DFT results

1. isolated Fe⁰–Sn⁰ atom pair, vs. Ecm, classical scattering on the repulsive part of V(r), lowest state found: scalar-relativistic CCSD(T) (remark: not checked against measurements; less sure, as one determinant describes the pair poorly) transport cross-section σtr at E = 100 eV 4.46 Å², transport cross-section σtr at E = 300 eV 2.77 Å²
2. isolated Be⁰–Y⁰ atom pair, vs. Ecm, classical scattering on the repulsive part of V(r), lowest state found: scalar-relativistic r2SCAN (remark: not checked against measurements) transport cross-section σtr at E = 100 eV 2.35 Å², transport cross-section σtr at E = 300 eV 1.22 Å², transport cross-section σtr at E = 1000 eV 0.522 Å², transport cross-section σtr at E = 3000 eV 0.204 Å²
3. isolated O⁰–Bi⁰ atom pair, vs. Ecm, classical scattering on the repulsive part of V(r), lowest state found: scalar-relativistic MP2 (remark: not checked against measurements) transport cross-section σtr at E = 100 eV 3.42 Å², transport cross-section σtr at E = 300 eV 2.07 Å², transport cross-section σtr at E = 1000 eV 1.05 Å², transport cross-section σtr at E = 3000 eV 0.503 Å²
4. isolated Cl⁰–Ca⁰ atom pair, vs. Ecm, classical scattering on the repulsive part of V(r), lowest state found: scalar-relativistic r2SCAN (remark: not checked against measurements) transport cross-section σtr at E = 100 eV 3.50 Å², transport cross-section σtr at E = 300 eV 2.00 Å², transport cross-section σtr at E = 1000 eV 0.900 Å², transport cross-section σtr at E = 3000 eV 0.391 Å²